First-principles data

At the GFN1-xTB (tight binding) level, Al4GaAs2P3 [P1, No. 1] shows an energy relative to the composition-weighted average of GaAl4As5 and GaAl4P5 in their I-4 forms of -27.84 meV per atom.